With r²SCAN+rVV10 with HSE06 band edges, we obtain for Nb-site W (W_Nb) in copper niobium vanadium telluride Cu₆NbVTe₈ (P-42m) (defect formation energy minimized over growth conditions) (remark: further charges may be stable) a formation energy with Fermi level in mid gap of 0.29 eV.

With HSE06, we obtain for the (10-12) surface of SrMg2As2 (P-3m1) (ending in As over Mg, from the bulk band edges) an ionization potential of 4.73 eV.

With r²SCAN with HSE06 band edges, we obtain for S-site F (F_S) in stannite CuZn₂GaS₄ (defect formation energy minimized over growth conditions) a formation energy with Fermi level at valence band top (charge +1) of 0.26 eV, a formation energy with Fermi level at valence band top (charge 0) of 2.17 eV and a formation energy with Fermi level at valence band top (charge -1) of 3.71 eV.

Calculations on Mg on Si's site next to interstitial Cu in α-quartz SiO2 (P3221) with HSE06 (remark: Mg_Si–Cu_i can rearrange into a lower defect; another spin is within 0.1 eV) yield a net spin moment (charge +2) of 3 μB.

Calculations on the (111) face of FeIr₇ intermetallic (Fm-3m) (FeIr₃ termination above 4 Ir) with r2SCAN yield a work function of 5.34 eV.

Calculations on Ca-site Li (Li_Ca) in CaGeO₃ perovskite (Pnma) with r²SCAN with HSE06 band edges yield a unpaired electrons (charge +1) of 0.00, a unpaired electrons (charge 0) of 1 and a unpaired electrons (charge -1) of 0.00.

Calculations on the (132) surface of Cd2ZnS3 (Imm2) (ending in S over Cd2ZnS, from the bulk band edges) with HSE06 yield an ionization potential of 6.57 eV.

With r2SCAN, we obtain for the (11-2) face of silver tin vanadium oxide AgSnVO₅ (C2/c) (O termination above O and AgVO, from the bulk band edges) an electron affinity of 5.84 eV.